Calculated properties

Compound & Symmetry & Functional & Calculated band gap [eV] \\
\hline
Cu$_{23}$O$_{12}$ & P$\bar{3}$m1, no. 164 & HSE06 & 0.00 \\